Calculated properties

PBEsol predicts that the (100) surface of SnPbGe2 (tin lead germanide) (Pmn21) (4.4 Å film) has a valence band maximum below the vacuum level of 4.47 eV.
RPBE gives the (010) surface of AuCu3Sn4 (C2/m) (6.3 Å film) a workfunction of 4.07 eV.
PBE gives Ge4HfSn2SiO16 (P1) a hole effective mass (harmonic mean over directions) of 4.636 m₀.
PBE predicts that the (11-20) surface of delta-WN (P-6m2) (11.5 Å film) has a surface formation energy of 1.66 J/m².
PBEsol gives ordered In0.2Ga0.4Al0.4Sb (R3m) a cell volume per atom of 30.1 Å^3/atom.
WC predicts that the (0001) surface of GaAlO3 (gallium aluminum oxide) (R-3) (4.5 Å film) (remark: doubtful: it includes the strain energy of another functional's geometry) has a surface formation energy of 1.63 J/m².
PBE predicts that the (11-20) surface of NbSbF (R3m) (6.1 Å film) has a workfunction of 4.49 eV.
HSE06+D3(BJ) predicts that the (110) surface of zinc-blende indium antimonide (11.5 Å film) has a valence band maximum below the vacuum level of 4.88 eV. As measured, it has an ionisation energy of 4.77 eV (single crystal, (110) face, photoelectric threshold).
PBEsol gives PtPdSi2 (platinum palladium silicide) (Pmc21) a lowest zone-center optical phonon frequency (negative if imaginary) of 55.13 1/cm.
PBE gives D023 hafnium trialuminide a cell volume per atom of 17.2 Å^3/atom.
LDA predicts that GeSb2Se4 (R3m) (remark: doubtful: the gap is so narrow that the bands may be inverted) has an effective mass of electrons of 0.14 m₀.
PBEsol predicts that a neutral Si vacancy (site 1 of 2) in PdNiSi2 (Pmn21) (32-atom cell, from the pure elements) has a defect formation energy of 1.57 eV.
HSE06@PBE gives the (110) surface of BeZnO2 (beryllium zinc oxide) (I-42d) (7.5 Å film) a theoretical energy band gap of 4.51 eV.
PBEsol predicts that the (110) surface of La2Co3 intermetallic (Cmce) (8.5 Å film) has a ⟨dNN⟩ of 2.412 angstrom, a film thickness measured between the outermost atomic centers of 7.919 angstrom and a smallest interatomic separation of 2.239 angstrom.
SevenNet-l3i5 (machine-learned potential) predicts that a neutral N-site vacancy (V_N) (next to 4 Ti and 2 Zr) in ordered Zr0.5Ti0.5N (P4/mmm) (32-atom cell, from the pure elements) has a defect formation energy of 2.61 eV.
PBEsol gives the (100) surface of ordered Ga0.25Al0.75N (Pmn21) (4.7 Å film) a CBM depth below vacuum of 3.65 eV.